Computed values

HSE06 predicts that Ru at the Cd position in cadmium(II) telluride (total magnetization (μB): 4 for q = 0, 3 for q = -1) (remark: such values missed their lab check) has a relaxation energy (charge 0, from the geometry of charge -1) of 0.13 eV, a Huang Rhys factor (charge 0, from the geometry of charge -1) of 9.6, an effective phonon energy (charge 0, along the 0/-1 configuration coordinate) of 12 meV, a relaxation energy (charge -1, from the geometry of charge 0) of 0.14 eV, a Huang Rhys factor (charge -1, from the geometry of charge 0) of 9.5 and an effective phonon energy (charge -1, along the 0/-1 configuration coordinate) of 13 meV.